Calculated properties

Calculations on YGa4AlP6 (space group P3m1) with HSE06 yield a calculated min. direct gap of 2.046 eV.
Calculations on Lu4SnC2Sb (space group P-6m2) with r2SCAN+SOC yield a density of states N(E) averaged over approximately EF ± 0.2 eV of 0.279 states/eV per atom.
With PET-MAD-S 1.6 (machine-learned potential), we obtain for Mo4SnGeC2 (space group P-6m2, #187) a C44 of 97.44 GPa, a ν (Hill average) of 0.301, an isotropic aggregate VP of 5.809 km s⁻¹, a transverse wave speed cT in a polycrystalline solid of 3.097 km s⁻¹ and a Debye temperature (elastic) of 427.7 K.
Calculations on OsHBr6 (space group C2/m, #12) (at 8 gigapascals) with TASK yield a max. atomic spin moment ms of 1.718 Bohr magnetons.
Calculations on LiCaRuGa3 (space group R3m) (-1.5% biaxial strain in the (0001) plane) with PBEsol yield a min. optical phonon freq. at Γ (imag. as negative) of 107.1 cm-1.
Calculations on W5TiN6 (space group P3m1, #156) with PET-OMat-S (machine-learned potential) yield an average volume per atom of 11.9 Å³/atom.
Calculations on Ba3ZnO4 (space group R-3c, #167) with r2SCAN+D4 yield a static dielectric constant κ of 22.1.
Calculations on LaTi2Ga2 (space group I4/mmm, #139) (in the LaSc2Ga2 lattice) with PBEsol+SOC yield a calculated energy gap of 0.00 eV.
With HSE06, we obtain for ZrRuSi2 (space group R-3m, #166) an average volume per atom of 15.5 Å³/atom.
Calculations on Ba2LaAsO6 (space group Fm-3m, #225) with r2SCAN (remark: doubtful: two programs disagree under PBEsol) yield a min. optical phonon freq. at Γ (imag. as negative) of 69.85 cm-1, an average κL at 300 K of 4.517 W/(m·K) and a mean κ_lat of the monoisotopic crystal at T = 300 K of 4.527 W/(m·K).
Calculations on PtAg3 (space group Pm-3m, #221) (at 4 gigapascals) with SevenNet-l3i5 (machine-learned potential) yield an average volume per atom of 16.8 Å³/atom.
Calculations on Si3GeS4Se4 (space group P1, #1) with HSE06+D3(BJ) yield a Hill-averaged shear modulus GH of 10.83 GPa, a VRH Young's modulus of 27.35 GPa, an ω_max(Γ) of the simulation cell of 595.3 cm-1, a SiSSe–GeSSe mixing energy (P21/c endmembers as reference) of 0.589 meV/atom and a ν (Hill average) of 0.263.
Calculations on SrAgGa3 (space group I4mm, #107) with rSCAN yield a density of states N(E) averaged over approximately EF ± 0.2 eV of 0.325 states/eV per atom.
With vdW-DF-C09, we obtain for TiNiCuAl (space group F-43m, #216) (-0.5% isotropic strain within the (001) plane) an average volume per atom of 12.8 Å³/atom.
Calculations on CaLaYZn (space group I4/mmm) with HSE06 yield an E_form of -0.15 eV/atom.
With LAK, we obtain for In2NP (space group P3m1, #156) (+1.5% (0001) biaxial strain, out-of-plane dimension fixed) a strain energy per atom of 4.856 meV/atom and a mean biaxial stress (tension positive) of 2.666 GPa.